Computed values

crystal, symmetry, system, functional, remark, result
Ta₂Mn₃Ge, "R3̄m, rhombohedral", -, r2SCAN+rVV10, -, density of states within about 0.4 eV of the Fermi level 0.730 states/eV per atom; spin polarisation near the Fermi level 9.44 %; largest spin moment on one atom 1.957 μB
CsAgSnCl₆, "P312, trigonal", "neutral Cl-site vacancy (VCl), calculated in a cell of 27 atoms", DFT (r2SCAN), -, theoretical widest gap near the Fermi level 1.674 eV; theoretical gap between filled and empty levels 0.668 eV
Ti3CN2, P4/nmm, "(100) surface, 9.0 Å film", DFT (PBEsol), -, surface energy 3.3 J/m2
ZnIn2S4, P-42m, -, DFT (PBEsol), -, hole mass (harmonic mean over directions) 0.411 m_e; shear modulus (Hill average) 22.65 GPa; Young's modulus (Hill average) 57.74 GPa; elastic constant C11 60.67 GPa; elastic constant C12 33.87 GPa; elastic constant C13 34.30 GPa
(110) Ru₂RhAl₃ surface, "P4/mmm, tetragonal", 4.2 Å thick, DFT (r2SCAN), -, density of states within about 0.2 eV of the Fermi level 0.917 states/eV per atom
Ir₇Rh, "Fm3̄m, cubic", -, hybrid DFT (HSE06), -, density of states within about 0.4 eV of the Fermi level 0.720 states/eV per atom
Ca2Ir2Ni, Immm, "(100) surface, 10.8 Å film", DFT (PBEsol), doubtful, density of states within about 0.2 eV of the Fermi level 0.812 states/eV per atom
(110) IrCoGa₂ surface, "P4/mmm, tetragonal", 4.2 Å thick, PET-OMat-S (machine-learned potential), -, surface energy 1.4 J/m2
BaPt2Ga2, -, "(100) film, about 9 Å thick, with Al for the outermost Ga", DFT (r2SCAN), -, work function 3.4 eV
CaMg₃O₄, "Pmmm, orthorhombic", "neutral O-site vacancy (VO) (site 3 of 3), calculated in a cell of 32 atoms", BEEF-vdW, -, theoretical gap between filled and empty levels 2.224 eV
In₄Al₄S₇I, "P1, triclinic", middle pair, DFT (r2SCAN), -, density of states within about 0.4 eV of the Fermi level 0.080 states/eV per atom
TaIrSi, "Pnma, orthorhombic", "Hf on the Ta site (HfTa), 25% Hf doping", DFT-LDA, -, density of states within about 0.4 eV of the Fermi level 0.410 states/eV per atom
Co₅Pt₆Cu, -, "(010) film, thickness ≈ 11 Å, indexed as {110} in the underlying tetragonal cell, Ni substituted for the outermost Co", DFT (r2SCAN), doubtful: the cell isn't fully relaxed, theoretical band gap 0.0 eV
Co2PdNi, P-6m2, "(11-20) surface, 7.7 Å film", rMS-RPBEl, -, magnetic moment 1.2 μB/atom
(001) CsHgBrI₂ surface, "P2₁/m, monoclinic", 8.2 Å thick, DFT (r2SCAN), -, surface energy 0.1 J/m2
CrMo₂CN₂, "P6̄m2, hexagonal", -, PET-OMat-S (machine-learned potential), -, bulk modulus 273 GPa
La₈Ir₃Te₄Se, "R3̄m, rhombohedral", "neutral antisite La on the Ir sublattice (LaIr), calculated in a cell of 32 atoms", r2SCAN+rVV10+SOC, -, density of states within about 0.4 eV of the Fermi level 0.695 states/eV per atom
Zr₃NbCu₂, "P4/mmm, tetragonal", -, SOGGA11, -, density of states within about 0.4 eV of the Fermi level 1.175 states/eV per atom
Pt₂Pd₅, "C2/m, monoclinic", -, DFT (r2SCAN), -, volume 15 Å³/atom
NaVF4, P21/c, "Cl substituting for F (site 3 of 4), 1 in 32", DFT (r2SCAN), -, lattice constant a 7.899 Å; lattice constant b 5.287 Å; lattice constant c 7.696 Å; mean distance from the doped site to its 2 nearest neighbours 2.344 Å; change in volume per atom 2.993 %
Sc₂Se₃, "R3̄c, rhombohedral", -, DFT (r2SCAN), -, formation energy -1.9 eV/atom
Fe₁₂Co₃Ni, "Pm3̄m, cubic", -, hybrid DFT (HSE06), -, theoretical band gap 0.0 eV
BaMg₄Ge₃, "P4/mmm, tetragonal", "neutral antisite Mg on the Ge sublattice (MgGe) (8-fold site), calculated in a cell of 32 atoms", BEEF-vdW, -, density of states within about 0.4 eV of the Fermi level 0.238 states/eV per atom
ordered ZnS₀.₅Se₀.₃₇₅Te₀.₁₂₅, "Pmm2, orthorhombic", "neutral antisite Se on the S sublattice (SeS) (site 2 of 2), relative to the pure elements, supercell of 32 atoms", hybrid DFT (HSE06), -, formation energy 0.2 eV